DFT results

clean Cu(111) vs. SiOCH modelled as methylated a-SiO2 with 2.8 Si-CH3/nm² and 1.4 OH/nm², initial uptake of RuO4 after the inhibitor butanoic acid (100 Pa; a full layer wherever it stays), P_prec = 10 Pa / transition-state theory on rev-vdW-DF2//r2SCAN+rVV10 (no better than guessing on published processes) (remark: this method missed its lab check on sticking probabilities; first steps on ideal surfaces, not a film's selectivity; one patch of a glass that a learned potential made; the limits are for a further step that takes 1 s or no time; the slab may have a lower form; this approach missed its lab check on selectivity; uptake on Cu(111) is rough; uptake on SiOCH may be too low) / lower limit of log10 of the uptake rate on Cu(111) over that on SiOCH (250 °C) -1.1 / lower limit of log10 of the uptake rate on Cu(111) over that on SiOCH (350 °C) 8.5 / upper limit of log10 of the uptake rate on Cu(111) over that on SiOCH (250 °C) 0.6 / upper limit of log10 of the uptake rate on Cu(111) over that on SiOCH (350 °C) 12.0